DFT results

Ga₂RuO₅(O₂) (space group No. 1) | r2SCAN+rVV10 | density 5.05 g/cm³ | energy above competing phases 54 meV/atom | cohesive energy 4.68 eV/atom | states at Fermi level 0.09 per eV per atom
YTe₂ (space group No. 129), spin-paired calculation | r2SCAN+rVV10 | density 6.59 g/cm³ | cohesive energy 4.49 eV/atom | states at Fermi level 0.165 per eV per atom
V₂AuGe (space group No. 75) | DFT-r2SCAN | density 10.14 g/cm³ | energy above competing phases 100 meV/atom | cohesive energy 4.39 eV/atom | states at Fermi level 0.49 per eV per atom
Ti₂NbO₅ (space group No. 31), spin-paired calculation | r2SCAN+U | density 5.11 g/cm³ | states at Fermi level 0.348 per eV per atom
In4C3PH11F12 (space group Cm) | DFT-r2SCAN | density 3.57 g/cm³ | energy above competing phases 48 meV/atom | cohesive energy 3.84 eV/atom
InThMo₂N₅ (space group No. 11) | DFT-r2SCAN | density 8.89 g/cm³ | energy above competing phases 179 meV/atom | cohesive energy 5.53 eV/atom | states at Fermi level 0.32 per eV per atom
W₄Fe₂Ge (space group No. 139) | DFT-r2SCAN | density 14.94 g/cm³ | energy above competing phases 297 meV/atom | cohesive energy 6.17 eV/atom | states at Fermi level 0.67 per eV per atom
Sc₄ZrO₂N₄ (space group No. 12) | DFT-r2SCAN | density 4.41 g/cm³ | energy above competing phases 80 meV/atom | cohesive energy 6.78 eV/atom
ZrTiVO₆ (space group No. 33) | r2SCAN+U | density 5.04 g/cm³ | energy above competing phases 10 meV/atom
WIrAl3Si (space group Amm2) | DFT-r2SCAN | density 9.59 g/cm³ | energy above competing phases 110 meV/atom | cohesive energy 5.56 eV/atom | states at Fermi level 0.05 per eV per atom
Fe₂GaAl (space group No. 47) | DFT-r2SCAN | density 6.67 g/cm³ | energy above competing phases 57 meV/atom | cohesive energy 4.07 eV/atom | states at Fermi level 0.41 per eV per atom
AgInO(AsO4) (space group P-1) | r2SCAN+rVV10 | density 6.20 g/cm³ | energy above competing phases 39 meV/atom | cohesive energy 4.15 eV/atom
ZnAlN (space group No. 1) | DFT-r2SCAN | density 4.88 g/cm³ | energy above competing phases 51 meV/atom | cohesive energy 4.32 eV/atom | states at Fermi level 0.09 per eV per atom
pyrochlore Y₂V₂O₇ | r2SCAN+U | density 5.20 g/cm³ | energy above competing phases 40 meV/atom
Ti₃V₂N₅ (space group No. 194) | DFT-PBEsol | density 5.84 g/cm³ | energy above competing phases 70 meV/atom | states at Fermi level 0.48 per eV per atom
Fe₂GaC (space group No. 194) | DFT-r2SCAN | density 7.61 g/cm³ | cohesive energy 4.83 eV/atom | states at Fermi level 0.375 per eV per atom
SrNb₂O₄ (space group No. 14) | DFT-r2SCAN | density 5.97 g/cm³ | cohesive energy 6.61 eV/atom
BaGeIrO₆ (space group No. 149) | DFT-r2SCAN | density 6.30 g/cm³ | cohesive energy 5.05 eV/atom
Rh₂GeS₅ (space group No. 2) | DFT-r2SCAN | density 4.98 g/cm³ | energy above competing phases 42 meV/atom | cohesive energy 4.19 eV/atom
ScIrS3 (space group P-1) | r2SCAN+rVV10 | density 5.82 g/cm³ | energy above competing phases 75 meV/atom | cohesive energy 5.50 eV/atom
L12 Mg₃Sn | DFT-r2SCAN | density 3.60 g/cm³ | energy above competing phases 51 meV/atom | cohesive energy 2.24 eV/atom | states at Fermi level 0.34 per eV per atom
NiAl₂TiO₆ (space group No. 146) | DFT-r2SCAN | density 4.61 g/cm³ | energy above competing phases 35 meV/atom | cohesive energy 6.22 eV/atom
Cu₄ZnO₃ (space group No. 1) | DFT-r2SCAN | density 6.08 g/cm³ | energy above competing phases 59 meV/atom | cohesive energy 3.93 eV/atom
MnZr₃N₅ (space group No. 11) | DFT-r2SCAN | density 5.49 g/cm³ | energy above competing phases 63 meV/atom | cohesive energy 6.39 eV/atom
GeSe₄ (space group No. 81) | r2SCAN+rVV10 | density 4.81 g/cm³ | cohesive energy 3.06 eV/atom [experiment: GeSe4 (amorphous): density 4.372 g/cm³ (293 K)]
Zn₃HfS₅ (space group No. 187) | r2SCAN+rVV10 | density 4.66 g/cm³ | energy above competing phases 282 meV/atom | cohesive energy 3.98 eV/atom
Ca2Fe2(CO3)5 (space group P1) | DFT-r2SCAN | density 3.05 g/cm³ | energy above competing phases 21 meV/atom | cohesive energy 5.78 eV/atom
YInW2N6 (space group R3) | DFT-r2SCAN | density 8.94 g/cm³ | energy above competing phases 103 meV/atom | cohesive energy 5.79 eV/atom
Sc₃In₃N₂O₂F₂₀ (space group No. 2) | DFT-r2SCAN | density 3.73 g/cm³ | energy above competing phases -3 meV/atom | cohesive energy 4.66 eV/atom
TiTe (space group No. 194) | r2SCAN+rVV10 | density 6.42 g/cm³ | cohesive energy 4.49 eV/atom | states at Fermi level 0.415 per eV per atom
IrO₃F (space group No. 14) | r2SCAN+rVV10 | density 7.06 g/cm³ | energy above competing phases 40 meV/atom | cohesive energy 4.26 eV/atom | states at Fermi level 0.39 per eV per atom
Mg2Si2(BF4)3F9 (space group P3) | DFT-r2SCAN | density 2.64 g/cm³ | energy above competing phases 67 meV/atom | cohesive energy 5.07 eV/atom